crystal & case & theory & remark & result \\
\hline
amorphous In-Zn-O with In:Zn = 1:3 & Zn atom (bonded to 4 O; 2.88 Å from the defect) at interstitial H (charge -1; as a hydroxyl; nearest metals Zn at 2.4 Å, Zn at 2.4 Å, Zn at 2.7 Å, Zn at 2.8 Å and Zn at 2.9 Å) & LAK on r2SCAN geometries & such values missed their lab check; a learned potential made the glass; it may ionize in a larger cell; metals trap two of the electrons, and in HSE06 such forms are almost never as stable as charge +1; includes a lasting rearrangement of the glass; the sign means little, as η is near 1 & QCC C_Q for Zn-67 -15.6 MHz \\
amorphous multicomponent oxide with In, Ga and Zn cations in a mole ratio of 2:1:3 & Zn atom (bonded to 4 O; 3.64 Å from the defect) at an O vacancy holding one H (charge -1; as H on metal; the missing O was bonded to 2 In and 2 Zn; nearest metals Zn at 1.7 Å, In at 1.8 Å, Zn at 2.0 Å, In at 2.4 Å and In at 3.5 Å) & r2SCAN & such values missed their lab check; a learned potential made the glass; it may ionize in a larger cell; metals trap two of the electrons, and in HSE06 such forms are almost never as stable as charge +1 & QCC C_Q for Zn-67 15.0 MHz; η (EFG) 0.44 \\
amorphous Ga-Zn oxide (Ga:Zn = 1:2) & Zn atom (bonded to 4 O at 1.91 to 2.09 Å), defect-free, quenched sample 5 & r2SCAN & such values missed their lab check; a learned potential made the glass & QCC C_Q for Zn-67 -14.1 MHz; η (EFG) 0.87 \\
amorphous Ga-Zn-O with Ga:Zn = 1:5 & Zn atom (bonded to 4 O; 3.83 Å from the defect) at an O vacancy holding one H (charge -1; as H on metal; the missing O was bonded to 1 Ga and 3 Zn; nearest metals Ga at 1.7 Å, Zn at 1.8 Å, Zn at 2.3 Å, Zn at 2.6 Å and Zn at 3.1 Å) & r2SCAN & such values missed their lab check; a learned potential made the glass; it may ionize in a larger cell; metals trap two of the electrons, and in HSE06 such forms are almost never as stable as charge +1; the sign means little, as η is near 1 & QCC C_Q for Zn-67 -21.4 MHz; η (EFG) 0.95 \\